Simulation summary

| crystal | symmetry | method | elastic shear modulus [GPa] | modulus of elasticity [GPa] |
|---|---|---|---|---|
| Hf2Pb2N | P-3m1 | r2SCAN meta-GGA | 28 | 72 |
| iron aluminum silicide Fe2AlSi | Fm-3m | r2SCAN meta-GGA | 143 | 358 |